compound, symmetry, functional, bulk elastic modulus [GPa]
Ce1 Cs1 S2, R-3m, DFT-r2SCAN, 39
Au1 La18 Mn8 Sb36, C2, DFT-r2SCAN, 59